Calculated properties

finite-field PBEsol gives those unreacted O-H bonds that were held in place (4 per cell) around the step O-HfBr3* + NH3 → O-HfBr2(NH2)* + HBr (earlier: HfBr4 binds at O-H and loses Br as HBr) on α-cristobalite SiO2(101) with 4.9 single silanols per nm² (1.6 nm² cell) (remark: not checked against measurements; another conformer than in r2SCAN+rVV10; the product may have lower forms; each bond is taken as a local mode) a summed infrared intensity of their stretches (after the step, field normal to the surface) of 131 km/mol. finite-field PBEsol gives those unreacted Si-H bonds that were held in place (13 per cell) around the step H2O(g) → OH* + H* (at the two atoms of one dimer (bare Si and bare Ge)) on H/Si(001)-(2×1) (fully covered apart from the reacting sites) (simulation cell of 2.4 nm²) (remark: not checked against measurements; each bond is taken as a local mode) a summed infrared intensity of their stretches (before the step, field normal to the surface) of 168 km/mol.